Computed values

| formula | symmetry | method | remark | result |
|---|---|---|---|---|
| TaVCr₂W₂Mo₂ | P4̄m2, tetragonal | r2SCAN+rVV10 | doubtful: it includes the strain energy of another functional's geometry | energy of mixing from TaVW4Mo2 and TaVCr4Mo2 in the P-4m2 structure 39.54 meV/atom |
| perovskite rubidium copper trifluoride | I4/mcm, tetragonal | PBEsol+DMFT | - | largest lasting moment of a d shell in the paramagnet 0.960 μB; largest instantaneous moment of a d shell 0.982 μB |